Cd₉Pd₄Y₁₁ (Cmmm), (010)-oriented surface | r²SCAN | surface energy: 1.15 J/m2
In₇La₂₄SbO₄₈ (Cm), (111̄)-oriented surface | r²SCAN | surface energy: 0.93 J/m2
YRhCd2 (Cmcm), (112) surface | r²SCAN | surface energy: 1.07 J/m2
beta-antimony tribromide, (110)-oriented surface | r2SCAN+rVV10 | surface energy: 0.17 J/m2
Nb3N (Pnma), (111) surface | DFT-LDA | surface energy: 2.92 J/m2
NdGaO3 (Pnma), (121) surface | r²SCAN | surface energy: 1.34 J/m2
Al₄Nb₂Tm (I4/mmm), (110)-oriented surface | r2SCAN+rVV10 | surface energy: 2.05 J/m2
MgBa₂Li₆ (C2/m), (311̄)-oriented surface | r2SCAN+rVV10 | surface energy: 0.47 J/m2
CaB₄ (calcium tetraboride) (P4/mbm), (201)-oriented surface | r²SCAN | surface energy: 1.84 J/m2
K₂TeBr₂Cl₄ (I4/m), (101)-oriented surface | r2SCAN+rVV10 | surface energy: 0.14 J/m2
Sn₂Cu₄Ca (I4/mcm), (100)-oriented surface | r²SCAN | surface energy: 0.89 J/m2
Sb₃AsS₆ (Pmc2₁), (012)-oriented surface | r2SCAN+rVV10 | surface energy: 0.29 J/m2
CuHg2GaS4 (Cm), (20-1) surface | r²SCAN | surface energy: 0.26 J/m2
NbTe3 (Cmcm), (010) surface | r2SCAN+rVV10 | surface energy: 0.25 J/m2
Zr₂CSe MAX phase, (101̄0)-oriented surface | r2SCAN+rVV10 | surface energy: 1.92 J/m2
WPd7 (I4/mmm), (114) surface | GGA-PBEsol | surface energy: 1.82 J/m2
Cu2SeCl (I-42d), (100) surface | r2SCAN+rVV10 | surface energy: 0.40 J/m2
CaMgAl (Imma), (010) surface | r²SCAN | surface energy: 0.87 J/m2
sulvanite-type copper niobium selenide, (111)-oriented surface | r²SCAN (remark: may be polar) | surface energy: 0.65 J/m2
HfZr2 (P6/mmm), (30-31) surface | r²SCAN | surface energy: 2.06 J/m2
PbMoTi₂ (Fm3̄m), (210)-oriented surface | r²SCAN | surface energy: 1.60 J/m2
SnPd₇Sb₂ (P2₁/m), (010)-oriented surface | r²SCAN | surface energy: 0.82 J/m2
Ga₄Nb₅ (P6₃/mcm), (213̄1)-oriented surface | r²SCAN | surface energy: 2.26 J/m2
HfNi₂Sb (P6₃/mmc), (112̄3)-oriented surface, NSP calculation | r²SCAN (remark: perhaps lowered by a distortion) | surface energy: 0.90 J/m2
Zn₅Te₄Se (I4̄), (210)-oriented surface | r2SCAN+rVV10 | surface energy: 0.46 J/m2
MgSr₃Ge₂O₈ (C2/c), (102)-oriented surface | r²SCAN | surface energy: 1.10 J/m2
Mo₃CsCl₇ (P3̄1c), (101̄0)-oriented surface | r2SCAN+rVV10 | surface energy: 0.21 J/m2
Ir₃NiSc₄ (I4/mmm), (114)-oriented surface | r²SCAN | surface energy: 1.81 J/m2
NbSi₂ (niobium disilicide) (Cmcm), (111)-oriented surface | r²SCAN | surface energy: 1.33 J/m2
AgLaSrS₃ (Pnma), (100)-oriented surface | r²SCAN | surface energy: 0.72 J/m2
Y₂Ba₉Si₆O₂₄ (R3̄), (011̄5)-oriented surface | r²SCAN (remark: perhaps lowered by a distortion) | surface energy: 0.94 J/m2
Gd2Al3 (Fdd2), (151) surface | r²SCAN | surface energy: 1.24 J/m2